Calculated properties

r2SCAN ΔSCF on r2SCAN+rVV10 geometries run on fluorinated bixbyite Y2O3(111), with 3.1 bridging F per nm², C atom (in C2H3O2; bonded to 2 O and C) of reacted acetic acid (split into C2H3O2 (on Y) and H (on O)), coverage 0.52 per nm² (remark: not checked against measurements; other products may be lower) finished: initial-state C 1s binding energy shift with respect to C bound to 2 O and another C in gaseous AcOH = 0.05 eV
r2SCAN ΔSCF on r2SCAN+rVV10 geometries run on CH3-terminated amorphous SiO2 (4.1 Si-CH3 nm⁻²), C atom (in a molecule with no bond to the surface; bonded to 3 H and O; one of 3 alike) of intact adsorbed SiPh(OMe)3, adsorption density 0.69 nm⁻² (remark: not checked against measurements; one small patch, and a learned potential made the glass) finished: initial-state part of the C 1s shift (relative to C bonded to 3 H and O in gaseous SiPh(OMe)3) = -0.06 eV
r2SCAN ΔSCF on r2SCAN+rVV10 geometries run on hydroxylated (0001) surface of α-Al2O3 with a bridging OH density of 15.3 nm⁻², C atom (in a molecule with no bond to the surface; bonded to 3 C) of intact adsorbed benzaldehyde, adsorption density 0.73 nm⁻² (remark: not checked against measurements) finished: initial-state part of the C 1s shift (relative to C bonded to 3 C in gaseous benzaldehyde) = -0.15 eV
PBEsol ΔSCF on HSE06 geometries run on SiO2/4H-SiC structure with polar interfaces, C atom (bonded to 1 H at 1.09 Å and 3 Si at 1.85 to 1.86 Å; bonded to the added H; 3.9 Å into the 4H-SiC from the interface at the Si face (0001) of 4H-SiC) at a Si vacancy with added 2 H (charge -1; spin moment 1 μB; 3.4 Å into the 4H-SiC from the interface at the Si face (0001) of 4H-SiC) in a stack (remark: atoms' shifts narrowly missed their lab check; one small model of the interface) finished: C 1s binding energy shift due to initial-state effects, relative to the line averaged over the 4H-SiC interior before the defect is introduced = -0.83 eV, core-hole screening component of the carbon 1s XPS shift from the mean peak position inside the 4H-SiC without the defect = 0.27 eV